crystal, space group, case, functional, remark, result, experimental value
gray elemental selenium, -, -, LDA, doubtful: it relaxed to a cell whose proportions differ from the given one's by over 8%, shear modulus (Hill average) 25.25 GPa; Young's modulus (Hill average) 62.37 GPa; elastic constant C11 52.64 GPa; elastic constant C12 15.34 GPa; elastic constant C13 36.71 GPa, "shear modulus = 6.6 GPa (trigonal gray, polycrystal), Young's modulus = 23.4 GPa (trigonal, isotropic value calculated from elastic data), C11 = 18.7 GPa (hexagonal, single crystal, 300 K), C12 = 7.1 GPa (hexagonal, single crystal, 300 K), C13 = 26.2 GPa (hexagonal, single crystal, 300 K)"
ordered In₁.₅Al₀.₅O₃, "R3, #146", (101̄0)-plane biaxial strain: +2%, LDA, -, lattice constant c 14.21 Å; density 6.732 g/cm³; mean distance to the nearest neighbour 1.990 Å; shortest distance from O to its first shell of neighbours 1.904 Å; longest distance from O to its first shell of neighbours 2.306 Å; strain normal to the (10-10) plane -1.644 %, -